Computed values

Formula	Case	Method	Remark	Result
splitting of surface-bound CH3C(CH3)NC(CH2)NCH(CH2)CH2 into surface-bound CH3C(CH2)NC(CH2)NCH(CH2)CH2 and one hydrogen adatom on the nickel/silicon-terminated (010) face of NiSi (b the shortest axis, c the longest)	-	harmonic transition-state theory on r²SCAN+rVV10//rev-vdW-DF2	the same calculation in rev-vdW-DF2 missed its lab check on barriers	log10 of the forward rate constant in s⁻¹ at 200 °C 8.1; log10 of the forward rate constant in s⁻¹ at 300 °C 9.1; log10 of the forward rate constant in s⁻¹ at 400 °C 9.9; log10 of the reverse rate constant in s⁻¹ at 300 °C, per site at unit coverages 0.2
monolayer α-In2Se3-type Ga2S2Se whose planes run S, Ga, S, Ga, Se from the bottom	reversed form, fourfold metal above, in the cell of the polar form with fourfold metal below	r²SCAN+rVV10	not checked against measurements	relative energy (polar phase set to zero) 29.50 meV per 5-atom cell; voltage of the top-side vacuum with respect to the bottom-side vacuum 1.712 V
amorphous Ga-Zn-O with Ga:Zn = 5:1	Ga atom (bonded to 5 O; 3.87 Å from the defect) at an O vacancy holding two H (charge +2; as one H on metal and a hydroxyl; the missing O was bonded to 3 Ga; nearest metals Ga at 1.6 Å, Ga at 2.6 Å, Ga at 3.0 Å, Ga at 3.3 Å and Ga at 3.3 Å)	HSE06 on r²SCAN geometries	such values missed their lab check; a learned potential made the glass	nuclear quadrupole coupling constant C_Q of ⁷¹Ga -29.2 MHz
amorphous GeO2	one He atom, at one cell's bottleneck, in a ring of 8 Ge and 8 O atoms, centred 1.98 Å from the nearest atom of the undisturbed glass, closest contact He to O 2.28 Å	r²SCAN+rVV10	not checked against measurements; a learned potential made the glass	ETS − E_gas for permeation (TS: highest point of the easiest path through the glass, gas: free-gas reference state) 0.42 eV; diffusion barrier (highest point on the lowest-barrier path through the glass, relative to the lowest-energy site) 0.47 eV; ZPE-corrected minus uncorrected permeation barrier 0.05 eV
Ga adatom on θ-TaN(0001) with 1 ML NH at the next N sites	-	r²SCAN+rVV10	this method missed its lab check on barriers; the slab's magnetism may be an artefact; an idealized termination	activation energy for adatom hopping along the easiest direction 0.201 eV
the reaction AlH(MeCp)* → Al(MeCp)* + H* on Al-terminated D023-ZrAl3(110)	-	RPBE//rev-vdW-DF2	-	energy barrier for the surface reaction from the adsorbed initial state 0.09 eV
α-cristobalite SiO2(101) with 4.9 single silanols per nm²	reaction Zr-O-H* + Ti(OMe)4 → Zr-O-Ti(OMe)3* + MeOH (next cycle's ligand exchange; following O-H* + ZrCl4 → O-ZrCl3* + HCl and then O-ZrCl3* + H2O → O-ZrCl2(OH)* + HCl and then O-ZrCl2(OH)* + H2O → O-ZrCl(OH)2* + HCl and then O-ZrCl(OH)2* + H2O → O-Zr(OH)3* + HCl; the grafted Zr is bonded to one O and one OH of the surface), 1.63 nm² cell	HSE06-D3(BJ)//r²SCAN+rVV10	r2SCAN+rVV10 missed its lab check on barriers	activation energy from the adsorbed state 0.84 eV; transition-state energy relative to the separated reactants -1.13 eV; reverse activation energy relative to the adsorbed products 0.84 eV; overall energy barrier including desorption (largest rise from any state to a subsequent one) 1.14 eV
a single Cr adatom on Si(111), with one Cl on each top Si atom	-	transition-state theory on rev-vdW-DF2 with r²SCAN+rVV10's prefactor	the same calculation in r2SCAN+rVV10 missed its lab check on barriers; the adatom is metastable, as it's lower once it enters or rearranges the surface; only a scale, as the barrier is under 3 kT	single-path hopping rate in the most favorable direction at 250 °C 3.6e+11 s⁻¹; single-path hopping rate in the most favorable direction at 400 °C 6.2e+11 s⁻¹